DFT results

| crystal | case | theory | remark | Si-N distance at the transition state (a bond that the reaction forms) [Å] | H-O distance at the transition state (a bond that the reaction forms) [Å] | N-H distance at the transition state (a bond that the reaction breaks) [Å] | Si-O distance at the transition state (a bond that the reaction breaks) [Å] | lower bound on the transition state's imaginary frequency [cm-1] | zero-point correction to the transition-state energy (relative to the separated reactants) [eV] |
|---|---|---|---|---|---|---|---|---|---|
| amorphous SiO2 surface bearing 4.1 OH groups per nm² | reaction C3H9Si* + NH3 → C3H11NSi + H* at a full inhibitor layer of (dimethylamino)trimethylsilane (bound by SiMe3(NMe2) + H* → SiC3H9* + C2H7N; 2.8 per nm²), surface cell area 1.45 nm² | r2SCAN+rVV10 | one patch of a glass that a learned potential made; the slab has a lower form | 1.93 | 2.21 | 1.02 | 2.11 | 78 | 0.14 |